Calculated properties

Calculations on CsHgBr3 (P3121) with r2SCAN + SOC yield an intrinsic S at T = 900 K (DOS scattering model) of -865 μV/K.
Calculations on electrons in BaAg2GeTe3S (P1) with HSE06 + SOC yield a Seebeck coefficient at 300 K and a carrier concentration of 1e+18 cm⁻³ of -378 μV/K, a Seebeck coefficient at 300 K and a carrier concentration of 1e+19 cm⁻³ of -187 μV/K and a Seebeck coefficient at 300 K and a carrier concentration of 1e+20 cm⁻³ of -55 μV/K.
With r2SCAN+rVV10, we obtain for cubic Na3SbSe4 (I-43m) a heat of formation of -0.88 eV atom⁻¹.
Calculations on Cr3Al2CuSe8 (R3m, #160) with r2SCAN and PBEsol+U yield a stiffness coefficient c11 of 136 GPa, a stiffness coefficient c12 of 53.6 GPa, a stiffness coefficient c13 of 47.4 GPa, a stiffness coefficient c33 of 145 GPa, a stiffness coefficient c44 of 36.1 GPa and a stiffness coefficient c14 of 8.8 GPa.